Calculated properties

r2SCAN meta-GGA gives ordered W$_{0.25}$Mo$_{0.75}$Re in C2, No. 5 a r2SCAN superconducting gap anisotropy on the Fermi surface of 25 %, a clean-limit coherence length (r2SCAN) of 9 nm, a defect-free London length λ$_L$ with the r2SCAN functional of 65 nm, a twice the first moment of the Eliashberg function α²F(ω) in r2SCAN of 405 meV² and a logarithmically averaged phonon energy ħω_log of 13.3 meV.

r2SCAN meta-GGA gives hexagonal MgB$_2$ a r2SCAN superconducting gap anisotropy on the Fermi surface of 181 %, a clean-limit coherence length (r2SCAN) of 49 nm, a defect-free London length λ$_L$ with the r2SCAN functional of 36 nm, a twice the first moment of the Eliashberg function α²F(ω) in r2SCAN of 2929 meV² and an Allen-Dynes logarithmic average frequency ω$_{ln}$ calculated with the r2SCAN functional of 61.4 meV.